First-principles data

Within r2SCAN meta-GGA, rhombohedral PtPd3Cs2Se6 (R-3m) is found to have a heat of formation of -0.8 eV per atom. The (1 0 0) facet of monoclinic GeIrS (P2_1/c) was studied in r²SCAN+rVV10, where its surface formation energy equals 1.1 J/m2. Within r2SCAN meta-GGA, orthorhombic Bi2YCs3 (Ibam) is found to have a volume per atom of 54 Å³/atom. The (0 0 1) facet of tetragonal In6BeAs4Se4 (P-42m) was studied in r²SCAN+rVV10, where its IP equals 5.5 eV.